- galena (PbS), Nb_Pb defect: r2SCAN+rVV10 QTAIM charge of the Nb atom with the defect in the +3 charge state 2.03 e
- t-ZrO2, Nb_Zr defect: DFT (r2SCAN) (remark: this charge state isn't settled) QTAIM charge of the Nb atom with the defect in the -3 charge state 1.62 e